Calculated properties

compound	system	functional	remark	effective U parameter (correlation energy) [eV]
N on O's site in amorphous InGaZnO4 of low density (5.24 g/cm³)	at an O site originally bonded to Ga at 1.82 Å, Zn at 1.90 Å, In at 2.11 Å	r²SCAN	a learned potential made the glass; not checked against measurements, and a related check on crystals missed; a single hole may be bound too weakly; one site in one model; includes a lasting rearrangement of the glass	0.89